First-principles data

With r2SCAN+rVV10, we obtain for Aea2 Si2CN4(100)/P42/mnm TiO2(100) a work of separation of 1.55 J/m², a shortest distance across of 1.66 Å and an interface dipole of 0.309 eV.